Calculated properties

* NaPt4Ga2 (space group P42/mnm), no spin: DFT (r2SCAN) mass per unit volume 13.15 g cm⁻³, cohesive energy 4.79 eV per atom, DOS at the Fermi level 0.28 per eV per atom
* zircon-type yttrium vanadate: DFT (r2SCAN) mass per unit volume 4.24 g cm⁻³, energy relative to competing phases -204 meV per atom, cohesive energy 6.65 eV per atom; vs expt.: density = 4.22 g/cm³ (298 K)
* BeH(NH2) (space group I212121): DFT (r2SCAN) mass per unit volume 1.18 g cm⁻³, cohesive energy 3.59 eV per atom
* orthorhombic FeOsCl8 (space group Cmcm): r²SCAN+U+rVV10 mass per unit volume 3.43 g cm⁻³, energy relative to competing phases 45 meV per atom
* cubic Tm2Tc2O7 (space group Fd-3m): DFT (r2SCAN) mass per unit volume 8.27 g cm⁻³, energy relative to competing phases -38 meV per atom
* orthorhombic LiCaVO4 (space group I212121): DFT (r2SCAN) mass per unit volume 3.17 g cm⁻³, cohesive energy 5.67 eV per atom
* cubic barium monofluoride (BaF) (space group Fm-3m): DFT-PBE mass per unit volume 5.46 g cm⁻³, cohesive energy 4.03 eV per atom, DOS at the Fermi level 0.64 per eV per atom
* orthorhombic V4RhPtB4 (space group Pmmm): DFT (r2SCAN) mass per unit volume 8.89 g cm⁻³, energy relative to competing phases 78 meV per atom, cohesive energy 6.17 eV per atom, DOS at the Fermi level 0.72 per eV per atom
* hexagonal barium manganese trioxide (BaMnO3) (space group P63cm): r²SCAN+U mass per unit volume 5.79 g cm⁻³, energy relative to competing phases -27 meV per atom; vs expt.: BaMnO3 (β, hexagonal, P63/mmc): density = 6.07 g/cm³ (pycnometry)
* monoclinic MgHf2O5 (space group Cc), nonmagnetic calculation: DFT (r2SCAN) mass per unit volume 8.32 g cm⁻³, cohesive energy 7.05 eV per atom
* triclinic La4NiMn3O12 (space group P-1): r²SCAN+rVV10 mass per unit volume 6.91 g cm⁻³, energy relative to competing phases 0 meV per atom, cohesive energy 6.32 eV per atom, DOS at the Fermi level 0.07 per eV per atom
* tetragonal NdIr2Ge2 (space group I4/mmm): DFT (r2SCAN) mass per unit volume 12.32 g cm⁻³, energy relative to competing phases -64 meV per atom, DOS at the Fermi level 0.37 per eV per atom